| formula | space group | system | functional | remark | cell spin magnetic moment [Bohr magnetons] | largest atomic spin magnetic moment [Bohr magnetons] |
|---|---|---|---|---|---|---|
| half-Heusler VRuSb | F-43m | Mn substituting for Ru, 1 in 8 | LDA+U | doubtful | 0.999 | 3.416 |
| Mg2Cd3ZnS6 | P3m1 | substitutional silver impurity at the cadmium site (site 1 of 3), on 1 of 12 sublattice sites | r2SCAN+rVV10 | doubtful: the moment doesn't fit the electron count, so bands are partly filled on this k-mesh | 0.804 | 0.168 |
| SrAl2Ge2O8 | P-3 | substitutional gallium impurity at the germanium site, 25% Ga doping | r2SCAN-L | - | 1.002 | 0.339 |
| CaAl2B2O7 | R32 | substitutional cadmium impurity at the aluminum site, on 1 of 8 sublattice sites | vdW-DF-cx | - | 1 | 0.454 |
| ordered Si0.5Ge0.3125Sn0.1875 | P3m1 | neutral missing germanium atom (site 5 of 5), calculated in a cell of 64 atoms | r2SCAN+rVV10 | doubtful: the moment doesn't fit the electron count, so bands are partly filled on this k-mesh | 0.676 | 0.199 |
| CaNi4O8 | R-3m | substitutional phosphorus impurity at the oxygen site (site 1 of 2), on 1 of 16 sublattice sites | r2SCAN+rVV10 | - | 3 | 1.636 |
| SnGe3O8 | C2 | Sb substituting for Ge (site 2 of 2), 1 in 6 | DFT (r2SCAN) | - | 1 | 0.224 |
| Ag2HgSiSe2Te2 | C2 | substitutional aluminum impurity at the mercury site, on 1 of 4 sublattice sites | DFT-PBEsol | doubtful | 0.333 | 0.044 |
| LiNbO3-type zinc metastannate | - | substitutional copper impurity at the tin site, on 1 of 8 sublattice sites | mBEEF | - | 1.003 | 0.827 |
| Cd5HgS6 | P2 | Bi substituting for S (next to 4 Cd), 1 in 12 | DFT-PBEsol | doubtful | 0.248 | 0.073 |
| chalcopyrite copper aluminium diselenide | - | substitutional boron impurity at the copper site, on 1 of 8 sublattice sites | DFT (r2SCAN) | doubtful: the moment doesn't fit the electron count, so bands are partly filled on this k-mesh | 0.667 | 0.183 |
| Ba2MgUO6 | Fm-3m | substitutional indium impurity at the magnesium site, on 1 of 4 sublattice sites | optB86b-vdW+U | - | 0.997 | 1.079 |
| zinc(II) oxide | I4cm | substitutional nickel impurity at the zinc site, on 1 of 16 sublattice sites | DFT (r2SCAN) | - | 2 | 1.623 |
| barium tungstate | C2/c | substitutional tin impurity at the tungsten site, on 1 of 4 sublattice sites | DFT (r2SCAN) | - | 2 | 0.720 |
| ordered Ga0.75Al0.25P | P3m1 | substitutional nickel impurity at the aluminum site (site 1 of 2), on 1 of 6 sublattice sites | DFT (LDA) | - | 0.974 | 0.428 |
| ordered In0.625Ga0.375Te0.25Se0.75 | P3m1 | neutral indium antisite on the selenium site (site 5 of 6), calculated in a cell of 48 atoms | r2SCAN+D3(BJ) | doubtful: the moment doesn't fit the electron count, so bands are partly filled on this k-mesh | 0.762 | 0.094 |